rMS-RPBEl predicts that SrCuNiP2 (I-4m2) (remark: doubtful: it includes the strain energy of another functional's geometry) has an energy of formation of -0.59 eV per atom. r2SCAN+SOC predicts that the AsB$_{5}$P$_{2}$Sb$_{2}$(010) surface (Imm2) (6.8 Å slab) has a theoretical smallest direct gap of 0.711 eV. HSE06+D3(BJ) gives Bi substituting for Te in W3MoS7Te (P3m1) (1 in 4) a theoretical widest gap near the Fermi level of 0.256 eV and a theoretical gap between filled and empty levels of 0.000 eV. MS-PBEl gives BNbSe (R-3m) (remark: doubtful: it includes the strain energy of another functional's geometry) an energy of formation of -0.82 eV per atom. GGA-PBEsol gives the (100) surface of LaIr2Al2 (P4/nmm) (12.8 Å film) a work function of 3.98 eV. HSE12 gives a nanosheet of BiCuSeTe a theoretical widest gap near the Fermi level of 1.101 eV and a theoretical gap between filled and empty levels of 1.101 eV. r²SCAN predicts that the V$_{O}^{0}$ defect (next to 4 La) in La$_{6}$O$_{12}$Zr (R-3) (38-atom supercell) has a mean outward shift of the defect site's first shell of neighbours of 0.173 Å and a largest shift of a host atom of 0.248 Å. HISS gives Ba$_{2}$LaO$_{4}$RuS$_{2}$ (I4/mmm) (remark: not the ground state) a largest spin moment on one atom of 1.909 μB. HSE predicts that the OSc$_{4}$(110) surface (Cmce) (11.2 Å slab) has a density of states within about 0.2 eV of the Fermi level of 0.945 states/eV per atom. HSE predicts that the V$_{P}^{0}$ defect (next to 2 Os and 2 P) in α-OsP$_{4}$ (30-atom supercell, P-rich conditions) (remark: doubtful: it includes the strain energy of another functional's geometry) has a defect formation energy of 3.99 eV. HISS predicts that the Se$_{Te}$ defect (site 5 of 5) in HfTe$_{10}$Ti$_{4}$ (P-3m1) (1/30 substitution) has a density of states within about 0.4 eV of the Fermi level of 0.251 states/eV per atom. PET-MAD-S 1.6 (machine-learned potential) predicts that Hg$_{5}$S$_{2}$Se$_{3}$ (Cm) has a bulk modulus of 49 GPa. rVV10 gives the V$_{Sn}^{0}$ defect in Pt$_{3}$S$_{4}$Se$_{4}$Sn (P3m1) (48-atom supercell) a density of states within about 0.4 eV of the Fermi level of 0.364 states/eV per atom. PET-OMat-S (machine-learned potential) gives AlAs$_{5}$Ga$_{3}$In$_{2}$P (R3) an elastic constant C44 of 28.58 GPa, a highest zone-centre vibration of the computed cell of 357.1 cm⁻¹, an energy of mixing from In3Ga3PAs5 and Al3Ga3PAs5 in the R3 structure of -0.004 meV/atom, a Poisson's ratio (Hill average) of 0.259, a Vickers hardness (empirical estimate) of 5.005 GPa and a longitudinal speed of sound in a polycrystal of 4.605 km/s. GGA-PBEsol predicts that the Pd$_{Pt}$ defect (site 4 of 4) in Co$_{7}$FePt$_{8}$ (C2/m) (1/24 substitution) has a lattice constant a of 8.254 Å, a lattice constant b of 3.767 Å, a lattice constant c of 13.45 Å, a mean distance from the doped site to its 12 nearest neighbours of 2.638 Å and a change in volume per atom of -0.139 %. PET-OMat-S (machine-learned potential) gives the BeSe$_{4}$Zn$_{3}$(11-20) surface (R3m) (7.8 Å slab) a surface energy of 0.27 J/m². HLE16 predicts that a nanosheet of Ga$_{2}$Te$_{5}$ (Cmc2$_{1}$) (layer number N = 1) has an ionization potential of 6.16 eV. HSE predicts that the V$_{S}^{0}$ defect (next to 1 Hg and 5 Mg) in HgMg$_{3}$S$_{4}$ (Cmmm) (pure-element reservoirs, 32-atom supercell) (remark: doubtful: it includes the strain energy of another functional's geometry) has a defect formation energy of 1.65 eV. HSE predicts that the Pd$_{3}$Te$_{2}$(010) surface (Ibam) (21.9 Å slab) has a theoretical band gap of 0.00 eV. LDA predicts that Ag$_{3}$Cs$_{3}$P$_{2}$ (R-3m) has a theoretical widest gap near the Fermi level of 1.409 eV and a theoretical gap between filled and empty levels of 1.409 eV. r2SCAN+D3(BJ) gives Nb$_{2}$PdS$_{4}$Se$_{2}$ (C2/m) a density of states within about 0.4 eV of the Fermi level of 0.158 states/eV per atom and an energy of mixing from PdNb2S6 and PdNb2Se6 in the C2/m structure of -9.315 meV/atom. PBEsol+DMFT predicts that the AlB2-type B$_{2}$V(10-11) surface (P6/mmm) (7.8 Å slab) has a largest lasting moment of a d shell in the paramagnet of 0.152 μB, a largest instantaneous moment of a d shell of 1.778 μB and a mass enhancement of the quasiparticles of 1.195. LDA predicts that La4SbTe2Se (P2/m) has a density of states within about 0.4 eV of the Fermi level of 0.609 states/eV per atom. HSE gives the S$_{Br}$ defect in Ba$_{2}$Br$_{2}$HgO$_{2}$ (C2/m) (1/8 substitution) a substitution energy of 2.68 eV.